{"compound": "bis(N,N'-diisopropylacetamidinato)iron adsorbed on hydroxylated α-Al2O3(0001), with 15.3 bridging OH per nm²", "system": "coverage 0.73 per nm², intact", "method": "ωB97M-V//r²SCAN+rVV10", "remark": "not checked against measurements", "adsorbate binding energy E_b (more negative = stronger binding) [eV]": -1.38}
{"compound": "gas-phase reaction BH2(OH) → BH + H2O", "method": "CCSD(T)//PBE0-D3(BJ)", "remark": "not checked against measurements", "ΔrH(298 K) [kJ mol⁻¹]": 468.2}
{"compound": "clean molybdenum (110) surface", "system": "reaction Hf(NMe2)4 → C8H23HfN4* + H* (by C-H scission; Hf(NMe2)4 = tetrakis(dimethylamido)hafnium) at a full inhibitor layer of (dimethylamino)trimethylsilane (bound by SiMe3(NMe2) → SiC5H14N* + ½ H2; 2.0 per nm²), 1.54 nm² cell", "method": "rev-vdW-DF2//r²SCAN+rVV10", "remark": "not checked against measurements; an unconfirmed saddle; the inhibitors move aside, over an unknown barrier", "transition-state energy relative to the separated reactants [eV]": 0.63, "activation barrier from the adsorbed state [eV]": 1.13, "ΔE_TS, inhibited minus uninhibited surface, each at its best site [eV]": 3.45}
{"compound": "the reaction TiCl4(g) + 52/9 [Al(CH3)2Cl]2(g) + 13/2 H2(g) → Al3Ti(s) + 13/9 Al(CH3)3(g) + 52/9 Al(CH3)Cl2(g) + 4/3 AlCl3(g) + 13 CH4(g)", "method": "CCSD(T) with measured sublimation enthalpies and rev-vdW-DF2's formation energy of the solid", "enthalpy change of the reaction at 298 K [eV]": -0.56}
{"compound": "isolated Ru adatom on 1 ML pseudomorphic Cu/Ru(0001)", "method": "r²SCAN+rVV10", "remark": "this method missed its lab check on metal adatoms; the added element's arrangement is assumed; one such structure, met by chance", "adsorption energy from the free atom, once it has entered or rearranged the surface [eV]": -5.298}
{"compound": "RhSi (rhodium silicide)", "space_group": "P213", "system": "isolated [110] wire in vacuum, 1.16 nm in diameter,, 54 atoms per repeat, as Rh27Si27", "method": "RPBE on rescaled r²SCAN geometries", "Fermi-level DOS per atom [states/(eV atom)]": 0.545}
{"compound": "the aqueous cleavage of the Si-F bond of Si(OSiH3)3-F (a cluster model of fluorinated SiO2) by acid hydrolysis with H3O⁺", "system": "3 further explicit waters, etchant at 1 mol/L, associative path", "method": "PBE0-D3(BJ)/SMD//B3LYP-D4", "remark": "this method missed its lab check; probably too high, as the hydronium must stay beside the bond", "free energy of the pre-reaction complex with respect to the isolated reactants at 25 °C [kJ mol⁻¹]": 44.9, "relative Gibbs energy of TS1 (Si-O formation, 25 °C, separated reactants taken as zero) [kJ mol⁻¹]": 82.9, "free energy of the adduct intermediate relative to the isolated reactants at 25 °C [kJ mol⁻¹]": 78.0, "G(TS2) − ΣG(isolated reactants) for Si–F bond breaking with 2 H transfers at 25 °C [kJ mol⁻¹]": 109.4, "free energy of the product complex with respect to the isolated reactants at 25 °C [kJ mol⁻¹]": 61.0}
{"compound": "otherwise hydrogen-terminated 4H-SiC(0001) surface with steps one bilayer high", "system": "reaction NH3(g) → NH2* + H* (dissociative adsorption; NH2 goes to the Si atom and H to the C atom) at an atom of a step's edge and a top atom bonded to it (bare C and bare Si), 2.62 nm² cell", "method": "transition-state theory on ωB97M-V//r²SCAN+rVV10", "remark": "r2SCAN+rVV10 missed its lab check on barriers", "common logarithm of the rate constant in s⁻¹ for the adsorbed reactant to cross the barrier at 1100 °C": 10.2, "common logarithm of the rate constant in s⁻¹ for the adsorbed reactant to cross the barrier at 1350 °C": 10.6, "common logarithm of the rate constant in s⁻¹ for the adsorbed reactant to cross the barrier at 1600 °C": 10.9}
{"compound": "Sn in place of one W atom 1.5 Å below the W(100) surface", "method": "RPBE on rescaled rev-vdW-DF2 geometries", "remark": "the same calculation in rev-vdW-DF2 missed its lab check on pure metals", "energy to substitute tin for tungsten, with solid α-tin and solid tungsten as reservoirs [eV]": 1.54, "E_seg (vs. equivalent site 4.6 Å deep, negative when this site is preferred) [eV]": -0.73}
{"compound": "monoclinic zirconium dioxide", "space_group": "P21/c", "system": "substitutional Te impurity at the O site, on the O site with 3 Zr neighbours at a mean 2.09 Å, net spin 1 μB at charge +1 and 0 μB at charge 0", "method": "DFT (r2SCAN)", "remark": "it has rearranged away from the named sites; one charge is never the lowest (negative U); the host also self-traps holes; such barriers missed their lab check, and real ones can be far lower", "Marcus barrier for hole capture in charge state 0 [eV]": 0.28}
{"compound": "WSi2 (tungsten disilicide)", "system": "step running along the [3-31] direction on the (110) facet, C11b structure, unreconstructed, one layer high, from the vicinal (3 2 -3) surface with terraces 5.7 Å wide, for the W atom with 8 neighbours within 3.13 Å", "method": "DFT (PBEsol)", "z − z_bulk (z along the outward normal of the vicinal surface) [Å]": -0.12, "mean bond-length relaxation (d − d_bulk)/d_bulk [%]": -1.7, "centre of the occupied d band (ε_d − E_F) [eV]": -2.54}
{"compound": "the gas-phase dissociation Si(OH)3(OMe) → Si(OH)3 + OCH3", "method": "r²SCAN-D4//ωB97X-D3(BJ)", "remark": "not checked against measurements", "bond dissociation energy at 0 K [eV]": 4.94}
{"compound": "BHCl2* on Co(0001)", "method": "r²SCAN+rVV10//rev-vdW-DF2", "remark": "the same calculation in rev-vdW-DF2 missed its lab check", "adsorption energy ΔE_ads (exothermic negative) [eV]": -1.89, "ΔE_f (vs. HCl(g), BH3(g), H2(g)) [eV]": -3.66}
{"compound": "a-Si3N4 with 4.3 NH2/nm² and 4.3 NH/nm²", "system": "inhibitor layer of pinacolborane (bound by HBpin + H* → BC6H12O2* + H2), 1.16 nm² cell, 0.9 molecules per nm²", "method": "r²SCAN+rVV10", "remark": "one patch of a glass that a learned potential made; the slab has a lower form", "fraction of the surface shadowed by the molecules' van der Waals spheres": 0.33, "diameter of the widest gap between adsorbed molecules [Å]": 8.0, "mean top-atom height of the adsorbed molecules above the surface [Å]": 5.3}
{"compound": "tin on the gallium site with added hydrogen near the interface of a-Al2O3 on a-InGa3Zn2O8", "system": "0.7 Å into the amorphous InGa3Zn2O8 from interface 1", "method": "DFT (r2SCAN)", "remark": "one site in one model; the glass itself may hold the carrier; an unsure charge correction; the same calculation in HSE06 missed its lab check", "ε(+2/0) − E_VBM, a-InGa3Zn2O8 [eV]": 1.70}
{"compound": "O2* on Ni(111)", "method": "detailed balance with unit sticking on rev-vdW-DF2", "remark": "this method missed its lab check on binding energies", "log10 k_des (s⁻¹) at 200 °C": -0.8, "log10 k_des (s⁻¹) at 300 °C": 2.2, "log10 k_des (s⁻¹) at 400 °C": 4.2}